Crystal  Space group  System  Theory  Remark  Result
α-quartz SiO$_{2}$  P3$_{2}$21  P$_{\mathrm{Si}}$–As$_{\mathrm{Si}}$ center, charge +1, spin 1/2, about C1 symmetry, nucleus: O with 1 P at 1.53 Å and 1 Si at 1.66 Å, 4.32 Å from the atom with the most spin  HSE  this charge is never the stable one  ¹⁷O A$_{iso}$ -8.54 MHz; electron–nuclear dipolar coupling constant T for ¹⁷O (A∥ = A$_{iso}$ + 2T) -3.38 MHz; e²qQ/h for ¹⁷O -7.16 MHz; asymmetry of the EFG tensor 0.29; atomic spin population (Voronoi partitioning) 0.018 electrons; s-projected spin magnetization within the atom's PAW sphere 0.001 electrons
HfO$_{2}$  Pca2$_{1}$  Al$_{\mathrm{Hf}}$ defect, charge 0, spin 1/2, about C1 symmetry, nucleus: O with 3 Hf at 2.01 to 2.22 Å, 2.67 Å from the atom with the most spin  PBEsol on HSE06 geometries  a lower, rearranged state exists; the electron may be partly the host's own  ¹⁷O A$_{iso}$ -7.40 MHz; electron–nuclear dipolar coupling constant T for ¹⁷O (A∥ = A$_{iso}$ + 2T) -13.8 MHz; e²qQ/h for ¹⁷O 1.69 MHz; atomic spin population (Voronoi partitioning) 0.087 electrons